formula  symmetry  functional  Drude plasma frequency [eV]  RMS Fermi velocity [×10⁵ m/s]  ρ_0 × λ [×10⁻¹⁶ Ω m²]  minimum plasma energy ħω_p [eV]  maximum plasma frequency [eV]  ρ_0λ along the best axis [×10⁻¹⁶ Ω m²]
monoclinic Ni2Rh3  C2/m  DFT-r2SCAN  4.78  2.93  7.26  4.63  4.93  6.94